Formula, Space group, Theory, Result
CsRbKNaS2, Pmm2, r²SCAN+D3(BJ), max. Γ phonon freq. (computed cell) 224.8 1/cm
Pd3InCu2, P-3m1, HSE06, calculated band gap Eg 0.00 eV
WVN, P2/m, PBEsol+DMFT, largest lasting magnetic moment of any d shell in the paramagnetic regime 0.186 μB; largest instantaneous d-shell moment m_inst 1.768 μB; m*/m_band 1.208
InGa₃AsSb₃, "P3m1, no. 156", PBEsol, minimum optical phonon frequency ω_min at the Γ point (imaginary modes negative) 29.18 1/cm